{"formula": "bismuth copper oxytelluride (BiCuOTe)", "sg": "P4/nmm, tetragonal", "xc": "r2SCAN shifted to the HSE06 gap", "ordinary refractive index at 589 nm": 4.09, "RI at 589 nm (along c)": 4.25}
{"formula": "Li3V(PO4)2", "sg": "P-1, triclinic", "xc": "r2SCAN+U shifted to the HSE06 gap", "n at 589 nm along the indicatrix axis 25° from the crystallographic c axis": 1.69, "principal refractive index at 589 nm (56° from b)": 1.73, "refractive index for 589 nm light polarised at an angle of 29° to the a-axis": 1.78}
{"formula": "InNb(PO4)2(SO4)", "sg": "Cc, monoclinic", "xc": "r2SCAN shifted to the HSE06 gap", "n (E ∥ b, λ = 589 nm)": 1.73, "n at 589 nm along the indicatrix axis 14° from the crystallographic c axis": 1.74, "refractive index for 589 nm light polarised at an angle of 46° to the a-axis": 1.78}
{"formula": "BaMoAsO6", "sg": "P312, trigonal", "xc": "r2SCAN+U shifted to the HSE06 gap", "ordinary refractive index at 589 nm": 2.20, "RI at 589 nm (along c)": 2.03}
{"formula": "AgPdF6", "sg": "Cc, monoclinic", "xc": "r2SCAN shifted to the HSE06 gap", "refractive index for 589 nm light polarised at an angle of 12° to the a-axis": 2.24, "n (E ∥ b, λ = 589 nm)": 2.27, "n at 589 nm along the indicatrix axis 14° from the crystallographic c axis": 2.36}
{"formula": "C15H10F6S2", "sg": "P-1, triclinic", "xc": "r2SCAN+rVV10 shifted to the HSE06 gap", "n at 589 nm along the indicatrix axis 30° from the crystallographic c axis": 1.66, "refractive index for 589 nm light polarised at an angle of 8° to the a-axis": 1.83, "principal refractive index at 589 nm (21° from b)": 1.89}
{"formula": "roterbärite (BiCuPdSe3)", "xc": "r2SCAN shifted to the HSE06 gap", "na(589 nm)": 4.20, "n (E ∥ b, λ = 589 nm)": 4.45, "RI at 589 nm (along c)": 4.57}
{"formula": "SrSc2Se4", "sg": "P2/m, monoclinic", "xc": "r2SCAN+rVV10 shifted to the HSE06 gap", "RI at 589 nm (close to the ab-plane normal)": 2.63, "n (E ∥ b, λ = 589 nm)": 2.89, "refractive index for 589 nm light polarised at an angle of 5° to the a-axis": 2.97}
{"formula": "AlIrCl6", "sg": "C2, monoclinic", "xc": "r2SCAN+rVV10 shifted to the HSE06 gap", "refractive index along c* at a wavelength of 589 nm": 1.95, "na(589 nm)": 2.05, "n (E ∥ b, λ = 589 nm)": 2.06}
{"formula": "Pb2ReO5", "sg": "P2/c", "xc": "r2SCAN shifted to the HSE06 gap", "n (λ = 589 nm, E nearly ⊥ bc)": 1.77, "n at 589 nm along the indicatrix axis 4° from the crystallographic c axis": 2.24, "n (E ∥ b, λ = 589 nm)": 2.65}
{"formula": "Ni3OF5", "sg": "P2/m, monoclinic", "xc": "r2SCAN+U shifted to the HSE06 gap", "refractive index for 589 nm light polarised at an angle of 44° to the a-axis": 1.61, "n (E ∥ b, λ = 589 nm)": 1.78, "n at 589 nm along the indicatrix axis 45° from the crystallographic c axis": 1.88}
{"formula": "C13H16I2N4O", "sg": "P-1, triclinic", "xc": "r2SCAN+rVV10 shifted to the HSE06 gap", "n at 589 nm along the indicatrix axis 17° from the crystallographic c axis": 1.76, "principal refractive index at 589 nm (23° from b)": 2.02, "refractive index for 589 nm light polarised at an angle of 33° to the a-axis": 2.13}
{"formula": "CeCd(PO4)2", "sg": "I-4m2", "xc": "r2SCAN shifted to the HSE06 gap", "ordinary refractive index at 589 nm": 2.00, "RI at 589 nm (along c)": 2.16}
{"formula": "CsCuScF6", "sg": "Imma", "xc": "r2SCAN shifted to the HSE06 gap", "na(589 nm)": 1.50, "n (E ∥ b, λ = 589 nm)": 1.44, "RI at 589 nm (along c)": 1.46}
{"formula": "RbAsPo2", "sg": "R-3m", "xc": "r2SCAN+rVV10 shifted to the HSE06 gap", "ordinary refractive index at 589 nm": 4.72, "RI at 589 nm (along c)": 4.95}
{"formula": "K2OsCOBr5", "sg": "Pnma, orthorhombic", "xc": "r2SCAN+rVV10 shifted to the HSE06 gap", "na(589 nm)": 2.36, "n (E ∥ b, λ = 589 nm)": 2.42, "RI at 589 nm (along c)": 2.27}
{"formula": "Cs2WBr2F4", "sg": "I4/mmm, tetragonal", "xc": "r2SCAN+U+rVV10 shifted to the HSE06 gap", "ordinary refractive index at 589 nm": 1.72, "RI at 589 nm (along c)": 1.90}
{"formula": "CuGaI4", "sg": "I-4, tetragonal", "xc": "r2SCAN+rVV10 shifted to the HSE06 gap", "ordinary refractive index at 589 nm": 2.31, "RI at 589 nm (along c)": 2.37}
{"formula": "Sr2FeScAsO3", "sg": "P4/nmm", "xc": "r2SCAN shifted to the HSE06 gap", "ordinary refractive index at 589 nm": 3.61, "RI at 589 nm (along c)": 2.53}
{"formula": "RbSc5Se8", "sg": "C2/m", "xc": "r2SCAN+rVV10 shifted to the HSE06 gap", "n at 589 nm along the indicatrix axis 14° from the crystallographic c axis": 2.90, "refractive index for 589 nm light polarised at an angle of 28° to the a-axis": 3.01, "n (E ∥ b, λ = 589 nm)": 3.12}
{"formula": "Na2SmBiSe4", "sg": "P2/m, monoclinic", "xc": "r2SCAN+rVV10 shifted to the HSE06 gap", "RI at 589 nm (close to the ab-plane normal)": 2.87, "refractive index for 589 nm light polarised at an angle of 7° to the a-axis": 3.14, "n (E ∥ b, λ = 589 nm)": 3.20}
{"formula": "BeInPO4", "sg": "Pna2_1, orthorhombic", "xc": "r2SCAN shifted to the HSE06 gap", "na(589 nm)": 1.93, "n (E ∥ b, λ = 589 nm)": 2.07, "RI at 589 nm (along c)": 2.25}
{"formula": "gasparite-(Ce) (cerous arsenate)", "xc": "r2SCAN+U shifted to the HSE06 gap", "n (E ∥ b, λ = 589 nm)": 1.82, "RI at 589 nm (close to the ab-plane normal)": 1.82, "refractive index for 589 nm light polarised at an angle of 5° to the a-axis": 1.86, "experiment": "refractive index 1.92 (gasparite, monazite type, at 589 nm, greatest principal value, natural mineral)"}
{"formula": "PbHg4F10", "sg": "I4/m, tetragonal", "xc": "r2SCAN shifted to the HSE06 gap", "ordinary refractive index at 589 nm": 1.90, "RI at 589 nm (along c)": 1.89}